An O vacancy (VO) in hexagonal La2O3 (on the O site with 6 La neighbours at a mean 2.73 Å, net spin 1 μB at charge +1 and 0 μB at charge 0) was studied in HSE06 hybrid DFT (remark: the host also self-traps holes; such energies were too low in their lab check), where its vertical emission energy for radiative hole capture at charge state 0 equals 3.48 eV and its optical ionization energy (vertical) for hole detrapping from charge +1 equals 4.77 eV. Within DD-r2SCAN, a complex of an O vacancy and H in an interstitial position (V_O–H_i) in β-Ga2O3 [C2/m] (on the O site with 3 Ga neighbours at a mean 1.91 Å, net spin 1 μB at charge +2 and 0 μB at charge +1, in a metastable form at charge +1) (remark: one charge is never the lowest (negative U); the pair isn't bound at some charges; the host also self-traps holes; such values missed their lab check) is found to have a vertical emission energy for radiative hole capture at charge state +1 of 1.62 eV and an optical ionization energy (vertical) for hole detrapping from charge +2 of 4.33 eV. Within HISS, substitutional Ge on the Zr site (GeZr) in monoclinic ZrO2 (net spin 1 μB at charge +1 and 0 μB at charge 0) (remark: such values missed their lab check) is found to have a vertical emission energy for radiative capture of an electron by the defect in charge state +1 of 3.64 eV. Substitutional N on the O site (NO) in m-HfO2 (on the O site with 3 Hf neighbours at a mean 2.08 Å, net spin 1 μB at charge +2 and 0 μB at charge +1, in a metastable form at charge +2) was studied in HISS (remark: one charge is never the lowest (negative U); the host also self-traps holes; such values missed their lab check), where its vertical emission energy for radiative hole capture at charge state +1 equals 0.68 eV and its optical ionization energy (vertical) for hole detrapping from charge +2 equals 3.63 eV. Within DD-r2SCAN, substitutional Zn on the Si site (ZnSi) in beta-Si3N4 [P63/m] (net spin 1 μB at charge +1 and 2 μB at charge 0) (remark: the spin is unsure; a lower electronic state was found; such values missed their lab check) is found to have a vertical emission energy for radiative capture of an electron by the defect in charge state +1 of 2.44 eV and an optical ionization energy (vertical) for hole detrapping from charge +1 of 4.52 eV. Within DD-r2SCAN, a complex of substitutional B on the Ga site and a Ga vacancy (BGa–VGa) in wurtzite GaN [P63mc] (net spin 1 μB at charge +2 and 0 μB at charge +1, in a metastable form at charge +1) (remark: the same atoms are lower as another defect; the spin is unsure; may be a broken-symmetry spin state; such values missed their lab check) is found to have a vertical emission energy for radiative capture of an electron by the defect in charge state +2 of 2.17 eV, an E_abs for electron photoemission to the conduction band from q = +1 (vertical) of 3.51 eV, a vertical emission energy for radiative hole capture at charge state +1 of 0.18 eV and an optical ionization energy (vertical) for hole detrapping from charge +2 of 1.52 eV. A complex of substitutional Sn on the Si site and an O vacancy (SnSi–VO) in α-quartz SiO2 [P3221] (net spin 0 μB at charge +2 and 1 μB at charge +1) was studied in HSE06 hybrid DFT (remark: it has rearranged away from the named sites; one charge is never the lowest (negative U); an unsure charge correction; such energies were too low in their lab check), where its vertical emission energy for radiative capture of an electron by the defect in charge state +2 equals 2.78 eV, its E_abs for electron photoemission to the conduction band from q = +1 (vertical) equals 7.75 eV, its vertical emission energy for radiative hole capture at charge state +1 equals 0.07 eV and its optical ionization energy (vertical) for hole detrapping from charge +2 equals 5.04 eV. Within HISS, a substitutional Nb impurity (NbSi) in c-Si (net spin 1 μB at charge 0 and 2 μB at charge -1) (remark: such values missed their lab check) is found to have a vertical emission energy for radiative capture of an electron by the defect in charge state 0 of 0.53 eV, an E_abs for electron photoemission to the conduction band from q = -1 (vertical) of 0.60 eV, a vertical emission energy for radiative hole capture at charge state -1 of 0.82 eV and an optical ionization energy (vertical) for hole detrapping from charge 0 of 0.88 eV. Within HISS, a Hf vacancy (VHf) in zircon-type HfSiO4 (net spin 0 μB at charge 0 and 1 μB at charge -1) (remark: a lower electronic state was found; one charge is never the lowest (negative U); such values missed their lab check) is found to have a vertical emission energy for radiative capture of an electron by the defect in charge state 0 of 0.42 eV and an optical ionization energy (vertical) for hole detrapping from charge 0 of 7.78 eV. Substitutional Mg on the Hf site (MgHf) in hafnium zirconium oxide (HfZrO4) [Pc] (net spin 1 μB at charge -1 and 0 μB at charge -2) was studied in DD-r2SCAN (remark: one charge is never the lowest (negative U); such values missed their lab check), where its vertical emission energy for radiative capture of an electron by the defect in charge state -1 equals 3.32 eV. Ag on Zn's site in wurtzite ZnO [P63mc] (net spin 1 μB at charge 0 and 0 μB at charge -1) was studied in HISS (remark: such values missed their lab check), where its vertical emission energy for radiative capture of an electron by the defect in charge state 0 equals 1.03 eV, its E_abs for electron photoemission to the conduction band from q = -1 (vertical) equals 2.81 eV, its vertical emission energy for radiative hole capture at charge state -1 equals 0.65 eV and its optical ionization energy (vertical) for hole detrapping from charge 0 equals 2.43 eV. Within HISS, substitutional S on the O site (SO) in cubic In2O3 (net spin 1 μB at charge +1 and 0 μB at charge 0) (remark: one charge is never the lowest (negative U); the host also self-traps holes; such values missed their lab check) is found to have a vertical emission energy for radiative hole capture at charge state 0 of 0.36 eV and an optical ionization energy (vertical) for hole detrapping from charge +1 of 2.93 eV.